DFT results

compound & system & functional & remark & distance of the leaving Ge from the Ge under attack [Å] & distance between the attacked Ge and the S of the molecule [Å] & distance d(S–H) between the molecule's S and the H being transferred [Å] & distance between the leaving-group germanium and the transferring hydrogen [Å] \\
\hline
amorphous phase of GeSe & reaction Ge-Ge + H2S → Ge-SH + H-Ge of one molecule with one Ge-Ge bond, at one 2.59 Å bond picked for a low transition state, with the attacked Ge bonded to 3 Se and 1 Ge, and the leaving Ge to 2 Se and 2 Ge at angles of 95°, 100° and 168° to the bond, with the molecule beside it, before it reacts & r2SCAN+rVV10 & a learned potential made the glass & 2.60 & 3.33 & 1.35 & 3.12 \\